Computed values

## orthorhombic Al5PdCoSr (Imm2, orthorhombic)
r2SCAN meta-GGA results
imaginary part of the dielectric constant due to interband transitions at 0.5 eV: 55
imaginary part of the dielectric constant due to interband transitions at 0.75 eV: 48
imaginary part of the dielectric constant due to interband transitions at 1 eV: 38
imaginary part of the dielectric constant due to interband transitions at 1.25 eV: 24
imaginary part of the dielectric constant due to interband transitions at 1.5 eV: 16
imaginary part of the dielectric constant due to interband transitions at 2 eV: 17

## orthorhombic Pt2RhB (Pmmn, orthorhombic)
r2SCAN meta-GGA results
imaginary part of the dielectric constant due to interband transitions at 3 eV: 11
imaginary part of the dielectric constant due to interband transitions at 5 eV: 7.1

## tetragonal Mn4ZrCaSi4 (P4/mmm, tetragonal)
r2SCAN meta-GGA results
imaginary part of the dielectric constant due to interband transitions at 3 eV: 13
imaginary part of the dielectric constant due to interband transitions at 5 eV: 7.9

## tetragonal MnSr2O3Br (P4/nmm, tetragonal)
r2SCAN+U+rVV10 results
imaginary part of the dielectric constant due to interband transitions at 0.5 eV: 3.6
imaginary part of the dielectric constant due to interband transitions at 0.75 eV: 2.0
imaginary part of the dielectric constant due to interband transitions at 1 eV: 2.0
imaginary part of the dielectric constant due to interband transitions at 1.25 eV: 2.2
imaginary part of the dielectric constant due to interband transitions at 1.5 eV: 1.0
imaginary part of the dielectric constant due to interband transitions at 2 eV: 0.91

## orthorhombic ScB2C (Pbam, orthorhombic)
r2SCAN meta-GGA results
imaginary part of the dielectric constant due to interband transitions at 0.5 eV: 31
imaginary part of the dielectric constant due to interband transitions at 0.75 eV: 23
imaginary part of the dielectric constant due to interband transitions at 1 eV: 15
imaginary part of the dielectric constant due to interband transitions at 1.25 eV: 13
imaginary part of the dielectric constant due to interband transitions at 1.5 eV: 12
imaginary part of the dielectric constant due to interband transitions at 2 eV: 8.6

## hexagonal NiZr2As2 (P63/mmc, hexagonal)
r2SCAN meta-GGA results
imaginary part of the dielectric constant due to interband transitions at 3 eV: 15
imaginary part of the dielectric constant due to interband transitions at 5 eV: 11

## hexagonal CoTaAs (P-62m, hexagonal)
r2SCAN meta-GGA results
imaginary part of the dielectric constant due to interband transitions at 3 eV: 15
imaginary part of the dielectric constant due to interband transitions at 5 eV: 11

## rhombohedral Hf2CN (R-3m, rhombohedral)
r2SCAN meta-GGA results
imaginary part of the dielectric constant due to interband transitions at 0.5 eV: 2.0
imaginary part of the dielectric constant due to interband transitions at 0.75 eV: 0.74
imaginary part of the dielectric constant due to interband transitions at 1 eV: 5.2
imaginary part of the dielectric constant due to interband transitions at 1.25 eV: 2.5
imaginary part of the dielectric constant due to interband transitions at 1.5 eV: 1.5
imaginary part of the dielectric constant due to interband transitions at 2 eV: 3.0

## Zr3RhIr2 (Immm)
r2SCAN meta-GGA results
imaginary part of the dielectric constant due to interband transitions at 3 eV: 17
imaginary part of the dielectric constant due to interband transitions at 5 eV: 14

## tetragonal AuRhZr2 (P4/mmm, tetragonal)
r2SCAN meta-GGA results
imaginary part of the dielectric constant due to interband transitions at 3 eV: 8.5
imaginary part of the dielectric constant due to interband transitions at 5 eV: 11

## orthorhombic Ni2MgSr2 (Immm, orthorhombic)
r2SCAN meta-GGA results
imaginary part of the dielectric constant due to interband transitions at 3 eV: 9.2
imaginary part of the dielectric constant due to interband transitions at 5 eV: 1.9

## orthorhombic Al3Ir2NiTi2Hf (Amm2, orthorhombic)
r2SCAN meta-GGA results
imaginary part of the dielectric constant due to interband transitions at 3 eV: 21
imaginary part of the dielectric constant due to interband transitions at 5 eV: 9.9